formula & symmetry & case & functional & remark & result \\
\hline
tricalcium aluminate & I4/mmm, tetragonal & (101) facet, slab thickness = 7.2 Å & r2SCAN & - & ionization energy 5.27 eV \\
Ca2HgI4 & R-3m, rhombohedral & isolated sheet, 1 ML & HSE06 & doubtful: it includes the strain energy of another functional's geometry & ΔE_f -1.59 eV/atom \\
RuCuZn2 & P4/mmm & neutral Ru vacancy, 32-atom cell, from the pure elements & PET-MAD-S 1.6 (machine-learned potential) & - & E_f 0.96 eV \\
ZrVAg & P4/nmm, tetragonal & vanadium-site niobium, 1 of 8 replaced & PBEsol & - & substitutional energy 0.15 eV \\
Pt3Ag4 & R3, rhombohedral & silver-site gold (site 1 of 2), 1 of 16 replaced & WC & - & electronic DOS in a window of about ±0.4 eV centered on the Fermi energy 0.677 states/eV per atom \\
Ta2NiPtSi2 & P-4m2, tetragonal & - & r2SCAN & - & volume 16.3 Å3/atom \\
MgAuZn2 & I4/mmm & (100) surface, 8.1 Å film & r2SCAN & - & surface energy 1.06 J m-2 \\
Mg3Pd2Ag3 & P-62m, hexagonal & (10-10) facet, slab thickness = 18.8 Å & r²SCAN+SOC & - & work function φ 4.02 eV \\
TiW2NbSe8 & P-6m2, hexagonal & - & OFR2 & - & electronic DOS in a window of about ±0.4 eV centered on the Fermi energy 0.347 states/eV per atom \\
Nb3GaC2 & P6_3/mmc, hexagonal & gallium-site lead, 1 of 8 replaced & HSE06 & - & substitutional energy 1.40 eV \\
ZrNbZn6 & P4/mmm, tetragonal & - & PBEsol & - & electronic DOS in a window of about ±0.4 eV centered on the Fermi energy 0.527 states/eV per atom \\
copper(II) orthovanadate & P-1, triclinic & vanadium-site hafnium, 1 of 4 replaced & r2SCAN & doubtful: two programs disagree under PBEsol & net spin magnetisation per cell 5 Bohr magnetons \\